Calculated properties

At the r2SCAN meta-GGA level, titanium impurity at the CSL Σ3 (112)[1-10] symmetric tilt boundary in face-centred cubic aluminum (substituted for Al where the boundary is most open, one solute atom per 0.78 nm² of grain boundary) (remark: this method missed its lab check; may depend on the cell's size) shows a segregation energy relative to a substitutional site in bulk Al (negative = favorable segregation) of 0.20 eV.